Calculated properties

When a Ti vacancy in a stack of amorphous SiO2 between TiN(001) electrodes with 1.7 more O per nm² (in the electrode's outer plane at interface 1, at a site bonded to 5 N, 8.6×10¹³ per cm²) is calculated with DFT-HSE06 (remark: one site in one model; a hybrid's energy for a metal is a doubtful reference; not checked against measurements), the formation energy at the electrode's Fermi level (against hcp Ti) is 3.36 eV. We ran LAK on interstitial H in a stack of monoclinic HfO2(010) between Mo(110) electrodes with 5.6 more O per nm² (4.1 Å from the electrode's outer plane at interface 1, in the monoclinic HfO2, 9.4×10¹³ per cm²) (remark: one site in one model; the defect moves or rebonds away from this site; only one void was searched; not checked against measurements) and found that its formation energy at the metal gate Fermi level, chemical potential from H2 molecules is 1.02 eV. When the Ti_Hf substitution in the TiN(001)/amorphous HfO2/TiN(001) sandwich containing 5.2 extra O per nm² (9.6 Å from the electrode's outer plane at interface 2, in the amorphous HfO2, at a site bonded to 7 O, 8.6×10¹³ per cm²) is calculated with LAK (remark: one site in one model; not checked against measurements), the formation energy at the electrode's Fermi level (against hcp Ti and hcp Hf) is 1.43 eV. We ran DFT-PBEsol on interstitial N in an Mo(110)-electroded amorphous Al2O3 stack with an areal O excess of 6.2 nm⁻² (1.3 Å from the electrode's outer plane at interface 1, 8.9×10¹³ per cm²) (remark: one site in one model; the defect moves or rebonds away from this site; not checked against measurements) and found that its formation energy at the metal gate Fermi level, chemical potential from N2 molecules is -2.50 eV. We ran DFT-HSE06 on La-for-Hf substitution in the W(110)/a-HfO2/W(110) stack (excess O: 6.2 nm⁻²) (2.7 Å from the electrode's outer plane at interface 1, at a site bonded to 7 O, 8.8×10¹³ per cm²) (remark: one site in one model; includes a wider rearrangement of the stack; a hybrid's energy for a metal is a doubtful reference; not checked against measurements) and found that its formation energy at the electrode Fermi level, referenced to dhcp La and hcp Hf is -0.18 eV. When an extra C atom at an interstitial site in a stack of monoclinic HfO2(001) between Ti3AlC(001) electrodes (in the electrode's outer plane at interface 1, 7.5×10¹³ per cm²) is calculated with DFT-r2SCAN (remark: one site in one model; not checked against measurements), the formation energy at the electrode's Fermi level (against graphite) is -1.22 eV. We ran DFT-PBEsol on O interstitial in an Pt(111)-electroded amorphous ZrO2 stack (3.7 Å inside the electrode from interface 1, 9.9×10¹³ per cm²) (remark: one site in one model; not checked against measurements) and found that its formation energy at the metal gate Fermi level, chemical potential from O2 molecules is 1.06 eV. When La substituting for Hf in amorphous HfO2 sandwiched between Pt(111) electrodes (2.6 Å from the electrode's outer plane at interface 1, at a site bonded to 6 O, 9.9×10¹³ per cm²) is calculated with DFT-PBEsol (remark: one site in one model; includes another atom's leaving its site; includes a wider rearrangement of the stack; not checked against measurements), the formation energy at the electrode Fermi level, referenced to dhcp La and hcp Hf is 0.90 eV. We ran DFT-PBEsol on interstitial O in a stack of orthorhombic Hf0.5Zr0.5O2 between TiN(111) electrodes with 5.6 more O per nm² (1.2 Å from the electrode's outer plane at interface 1, 6.3×10¹³ per cm²) (remark: one site in one model; the defect moves or rebonds away from this site; not checked against measurements) and found that its formation energy at the metal gate Fermi level, chemical potential from O2 molecules is -4.33 eV. We ran DFT-r2SCAN on a V_O defect in the TiN(001)–a-Al2O3–TiN(001) sandwich (3.5 Å from the electrode's outer plane at interface 2, in the amorphous Al2O3, at a site bonded to 3 Al, 8.6×10¹³ per cm²) (remark: one site in one model; not checked against measurements) and found that its formation energy at the metal gate Fermi level, chemical potential from O2 molecules is 6.38 eV, its scavenging energy to move this site's O into the electrode (negative if favourable), on an inner site of the electrode's N, which is pushed towards the interface or into it is 7.08 eV, its gettering energy of this site's O at pre-existing N vacancies in the electrode (negative = favorable) is 1.78 eV and its energy change on moving this site's O atom to the closer interface (negative if energetically favorable) is 1.98 eV. When Ru on Hf's site in a stack of amorphous HfO2 between Ru(0001) electrodes (2.1 Å from the electrode's outer plane at interface 1, at a site bonded to 5 O + 3 Ru, 10.5×10¹³ per cm²) is calculated with DFT-r2SCAN (remark: one site in one model; includes another atom's leaving its site; includes a wider rearrangement of the stack; not checked against measurements), the formation energy at the electrode's Fermi level (against hcp Ru and hcp Hf) is 6.35 eV. When F substituting for O in a stack of amorphous SiO2 sandwiched between Mo(110) electrodes, with 1.8 nm⁻² of excess O (3.2 Å from the electrode's outer plane at interface 1, in the amorphous SiO2, at a site bonded to 2 Mo + 1 Si, 8.9×10¹³ per cm²) is calculated with DFT-r2SCAN (remark: one site in one model; the defect moves or rebonds away from this site; includes another atom's leaving its site; includes a wider rearrangement of the stack; not checked against measurements), the formation energy at the metal gate Fermi level, chemical potentials from F2 and O2 molecules is -0.24 eV. We ran DFT-HSE06 on O-vacancy defect in a sandwich of W(110), amorphous Al2O3 and W(110) (5.8 Å from the electrode's outer plane at interface 1, in the amorphous Al2O3, at a site bonded to 4 Al, 8.8×10¹³ per cm²) (remark: one site in one model; not checked against measurements) and found that its formation energy at the metal gate Fermi level, chemical potential from O2 molecules is 6.50 eV and its ΔE(O at this site → O interstitial inside the metal electrode), negative if downhill is 7.21 eV. We ran DFT-HSE06 on N replacing O in the TaN(001) / a-Al2O3 / TaN(001) stack (2.1 Å from the electrode's outer plane at interface 1, at a site bonded to 2 Al + 1 Ta, 8.0×10¹³ per cm²) (remark: one site in one model; not checked against measurements) and found that its formation energy at the metal gate Fermi level, chemical potentials from N2 and O2 molecules is 2.64 eV. When an O vacancy in a stack of monoclinic HfO2(001) between TaN(001) electrodes (4.6 Å from the electrode's outer plane at interface 2, in the monoclinic HfO2, at a site bonded to 3 Hf, 7.5×10¹³ per cm²) is calculated with LAK (remark: one site in one model; not checked against measurements), the formation energy at the metal gate Fermi level, chemical potential from O2 molecules is 7.01 eV, the ΔE(O at this site → O interstitial inside the metal electrode), negative if downhill is 4.88 eV, the gettering energy of this site's O at pre-existing N vacancies in the electrode (negative = favorable) is 4.83 eV and the energy change on moving this site's O atom to the closer interface (negative if energetically favorable) is 1.19 eV. We ran LAK on interstitial B in an Ru(0001)-electroded amorphous SiO2 stack with an areal O excess of 1.1 nm⁻² (1.4 Å from the electrode's outer plane at interface 1, 10.5×10¹³ per cm²) (remark: one site in one model; not checked against measurements) and found that its formation energy at the electrode's Fermi level (against α-rhombohedral B) is -1.09 eV. When TiN(001)/a-ZrO2/TiN(001) stack with an interstitial O (2.0 Å from the electrode's outer plane at interface 2, 8.6×10¹³ per cm²) is calculated with LAK (remark: one site in one model; the defect moves or rebonds away from this site; includes a wider rearrangement of the stack; not checked against measurements), the formation energy at the metal gate Fermi level, chemical potential from O2 molecules is -4.99 eV.